compound; symmetry; case; functional; electronic DOS in a window of about ±0.2 eV centered on the Fermi energy [states/eV per atom]
SnMoS2Se2; Pm; atomically thin sheet, 2-layer; PBE+D3(BJ); 0.348